DFT results

Compound, System, Theory, Remark, Bader charge on Si at the site of attack [e], Bader charge of the leaving oxygen [e], Partial charge (Bader) on the molecule's F [e], Bader charge of the transferred hydrogen [e]
borophosphosilicate glass with three B and two P to 14 Si (modelled as Si28B6P4O75), "reaction Si-O + HF → Si-F + H-O of one molecule with one Si-O bond, at one 1.61 Å bond picked as typical, with the attacked Si bonded to 4 O, and the leaving O to 2 Si at an angle of 150° to the bond, at the transition state", r²SCAN+rVV10, the glass is a bond-switching model, 3.28, -1.55, -0.81, 0.69